Calculated properties

HSEsol predicts that ZnBeSe2 [Pmn2_1] has a formation energy of -0.88 eV/atom.
DFT (r2SCAN) gives Li2SrSiO4 [Ama2] a volume of 11.4 Å³/atom.
r2SCAN+rVV10 gives Ba4Ir6O19 [I23] a bulk modulus of 124 GPa.
DFT (r2SCAN) predicts that the (11-20) surface of Y2AgGaO5 [P31m] (remark: may be polar) has a surface energy of 1.06 J/m2.
hybrid DFT (HSE06) gives NaSi3BO8 [P2_1] a calculated band gap of 7.37 eV.
hybrid DFT (HSE06) predicts that ordered Hf2.5Ti8.5SbO24 [P1] has a volume of 10.8 Å³/atom.
DFT (r2SCAN) predicts that NaSr3SiS3 [P-1] has a shear modulus of 24 GPa and a Young's modulus of 60 GPa.
DFT (r2SCAN) predicts that Ti6IrSi [Pm-3] has a volume of 15.6 Å³/atom.
band alignment (HSE06, as a correction to r2SCAN) predicts that the (010) facet of Ca2MgWO6 [P2_1/c] (against: GaN) (remark: about 1.7 eV more on a face of like energy) has a barrier for electrons from GaN by HSE06 of 0.07 eV.
r2SCAN+rVV10, averaged at 300 K predicts that ordered Mg0.5Zn0.5O [Cmmm] has a mean hole mass of 2.78 mₑ.
hybrid DFT (HSE06) gives GeSi3O7 [P32] a calculated least direct gap of 2.64 eV, a calculated band gap with spin-orbit coupling of 2.63 eV, a density of 3.02 g/cm³ and an energy above competing phases of 67 meV/atom.
hybrid DFT (HSE06) predicts that Li4NiSn4O12 [I2_12_12_1] has a calculated least direct gap of 3.16 eV.
hybrid DFT (HSE06) gives Ag2HgSiSeS3 [Cm] an energy of the cheapest swap of two unlike atoms of 0.17 eV.
DD-r2SCANH with spin-orbit coupling predicts that Al2TeO6 [Pnma] has an excess of the least direct gap over the band gap by DD-r2SCANH of 0.01 eV.
DFT (r2SCAN) gives MgHfSi2O7 [Imma] a shear modulus of 160 GPa and a Young's modulus of 399 GPa.
hybrid DFT (HSE06) gives LiZnAlS3 [P2_1] a calculated least direct gap of 4.44 eV.
DFT (r2SCAN) gives ThCu2Zn9 [I4_1/amd] a formation energy of -0.26 eV/atom.
DFT (r2SCAN) predicts that Mg3Ni20B6 [Fm-3m] has a density of 7.60 g/cm³, an energy above competing phases of -10 meV/atom, a cohesive energy of 4.96 eV/atom and a states at Fermi level of 0.46 per eV per atom.
DFT (r2SCAN) predicts that MoOsIr2 [Cmcm] has a shear modulus of 229 GPa and a Young's modulus of 571 GPa.
DFT (r2SCAN) predicts that the (110) facet of Ba31CaTi7SiN32 [P1] has a surface energy of 0.58 J/m2.
DFT (r2SCAN) predicts that the (001) surface of PbSi2O5 [P21/c] has a surface energy of 0.39 J/m2.
DFT (r2SCAN) predicts that Sc4AsS4 [I4/m] has a shear modulus of 53 GPa and a Young's modulus of 131 GPa.
r2SCAN+rVV10 predicts that the (001) facet of Sc5O7 [C2/m] has a surface energy of 1.53 J/m2.
DFT (r2SCAN) gives Ba2Fe2OSe2F2 [I4/mmm] a density of 5.78 g/cm³, an energy above competing phases of 31 meV/atom and a cohesive energy of 4.88 eV/atom.
r2SCAN+rVV10 predicts that Ca4MgTe5 [R-3m] has a binding energy of a hydrogen-like donor of 61.0 meV, an orbital radius of a hydrogen-like donor of 9.2 Å and a static permittivity that screens a point charge of 12.8.
r2SCAN+rVV10 predicts that CuInUS3 [Cmcm] has a formation energy of -1.08 eV/atom.
DFT (r2SCAN) gives the (120) facet of ordered Mg0.2Zn0.8MoGa2 [I4/m] a surface energy of 1.76 J/m2.
DFT (r2SCAN) predicts that La9C48O8 [P-3m1] has a density of 4.07 g/cm³, an energy above competing phases of 29 meV/atom, a cohesive energy of 7.31 eV/atom and a states at Fermi level of 0.31 per eV per atom.
G₀W₀@r2SCAN predicts that Sr6Ti4IrNbV12O48 [P-1] (gap: G0W0, wavelength: 589, thickness: 500) has a calculated band gap by G0W0 to which the spectrum is moved of 2.43 eV.
HISS predicts that MgIn2SiP4 [I-42m] has a calculated band gap by HISS of 2.71 eV and a calculated excess of the least direct gap over the band gap by HISS of 0.05 eV.
DFT (r2SCAN) gives Zn9GeS10 [C222_1] a formation energy of -0.88 eV/atom.
DFT (r2SCAN) gives AuGe2 [Cmcm] a formation energy of 0.09 eV/atom.